Calculated properties

Task: estimate the r2SCAN+U result for LiNpO2(PO4) in #2.
Answer: net spin moment 0.11 μB/atom

Task: estimate the r2SCAN+U result for Li8Ti4O11 in P1.
Answer: net spin moment 0.00 μB/atom

Task: estimate the DFT-r2SCAN result for Sc4O in #221.
Answer: net spin moment 0.69 μB/atom

Task: estimate the r2SCAN+U result for Rb2MnSbF6 in #139.
Answer: net spin moment 0.00 μB/atom

Task: estimate the DFT-r2SCAN result for Ca2Fe2As2N in #12.
Answer: net spin moment 0.00 μB/atom

Task: estimate the DFT-r2SCAN result for CaLaMg2 in P4/mmm.
Answer: net spin moment 0.10 μB/atom

Q: What does DFT-r2SCAN give for Rb2MnH6 in #225?
A: The net spin moment is 0.00 μB/atom.

Task: estimate the DFT-r2SCAN result for Mg2RhPd9 in #123.
Answer: net spin moment 0.00 μB/atom

Q: What does DFT-r2SCAN give for CePt4In in #216?
A: The net spin moment is 0.00 μB/atom.

Task: estimate the DFT-r2SCAN result for Sr2TiPd4Sb3 in #115.
Answer: net spin moment 0.12 μB/atom

Q: What does r2SCAN+rVV10 give for CsKCuCl4 in #11?
A: The net spin moment is 0.00 μB/atom.

Task: estimate the r2SCAN+U result for SrCrO3 in #127.
Answer: net spin moment 0.00 μB/atom